| compound | case | theory | remark | result |
|---|---|---|---|---|
| oxygen-deficient Mg-doped rutile TiO$_2$ (1 Ti-site Mg and 1 O vacancy in 8 f.u.) | (001) epilayer, +2% biaxial strain, most stable atomic arrangement identified, sp. gr. Cm | HSE06 on r2SCAN+rVV10 geometries | not checked against measurements | calculated band gap 3.84 eV |
| layered hexagonal (held flat) AlN with Sc on 33.3% of the cation sites | stress-free, one quasi-random Al32Sc16N48 cell | HSE06 on r2SCAN+rVV10 geometries | this method missed its lab check | calculated band gap (counting any defect levels) 2.72 eV |